{"compound": "CdMgSTe", "space_group": "Pmm2", "method": "DFT-LDA", "average volume per atom [Å³/atom]": 28.0}